{"formula": "(2×1)-reconstructed Si(100) surface with each dimer atom capped by a single F", "case": "etch step (*Si)2(*SiF)SiF + F2(g) → (*Si)2SiF2 + *SiF2 (F2 breaking the Si-Si dimer bond; biaxially strained by -2%), 1.14 nm² supercell", "xc": "r2SCAN+rVV10", "length of the new Si-F bond in the product (shorter of two) [Å]": 1.58, "length of the new Si-F bond in the product (longer of two) [Å]": 1.58}
{"formula": "OH-terminated α-quartz SiO₂(0001) (9.7 geminal silanols/nm²)", "case": "etch step (*O)2Si(OH)2 + HF(g) + HF(g) → (*O)SiF(OH)2 + *OH + HF(g) (HF breaking the Si-O back bond, with a second HF as the proton's relay), surface unit cell of 1.44 nm²", "xc": "r2SCAN+rVV10", "new silicon–fluorine bond length in the product [Å]": 1.58, "new oxygen–hydrogen bond length in the product [Å]": 0.96}